Simulation summary

Calculations on a Pca2_1 HfO2 (001) slab in vacuum (6 cation layers) (1 Zr_Hf per 1×2 surface cell (52 Å²) in cation layer 1 from the P+ surface, 2 × (OH⁻ on P+, H⁺ on P−) adsorbed per cell, polar axis ∥ [001]) with r²SCAN+rVV10 (remark: this method missed its lab check) yield a segregation energy from the film's middle (negative if favorable) of -0.102 eV per Zr.